[HSE] LaB4C4 [P-6m2], (0001) biaxial strain, ε = -1.2%: calculated band gap E_g = 0.00 eV
[GAM] Sn4SiCGe4 [P1], P = 4 GPa: calculated band gap E_g = 0.36 eV
[HSE] FeSn4 [P4/mcc]: calculated band gap E_g = 0.00 eV
[BLYP+D3(BJ)] indium sesquioxide [C2/m], (001) biaxial strain, ε = +1.5%: calculated band gap E_g = 0.54 eV; vs measured: unstrained In2O3 (bixbyite, Ia-3): band gap 2.7 eV (indirect, from optical absorption, approximate)
[HSE] SrLi2Au2Al2 [R-3m]: calculated band gap E_g = 0.00 eV
[HSE] Ir2NiCu2Al5 [Cm], +1.5% biaxial strain in the (010) plane: calculated band gap E_g = 0.00 eV
[DD-RSH-CAM] SrPbSnO4 [Cmcm]: calculated band gap E_g = 4.54 eV
[HSE] SrGe2Br6 [C2/m]: calculated band gap E_g = 3.29 eV
[GW (G0W0@LDA)] CdI2-type magnesium diiodide: calculated band gap E_g = 5.16 eV
[PBEsol+DMFT] Co4Ag3 [I4/mmm]: calculated band gap E_g = 0.00 eV
[DFT-LDA] Zr8Fe3Pt [C222]: calculated band gap E_g = 0.00 eV
[HSE] Y2AgCd [P4/mmm]: calculated band gap E_g = 0.00 eV
[GAM] Mo4CrSi3 [I4/mcm], (100) biaxial strain, ε = -1%: calculated band gap E_g = 0.00 eV
[DFT-LDA] C4H6N2S2Pb [Pmmn]: calculated band gap E_g = 2.82 eV
[HSE] CuTi4Al5 [P4/mmm]: calculated band gap E_g = 0.00 eV
[r2SCAN+rVV10] Ga4NP2As [P3m1]: calculated band gap E_g = 0.00 eV